Computed values

| compound | symmetry | functional | remark | electronic density of states near the Fermi level (within about 0.2 eV) [states/eV per atom] | spin polarisation of the electronic states near the Fermi level [%] | maximum atom-resolved spin moment [μB] |
|---|---|---|---|---|---|---|
| Cr4N3 (chromium nitride) | I4/mmm, tetragonal | DFT-PBEsol | doubtful | 0.946 | 17.12 | 1.794 |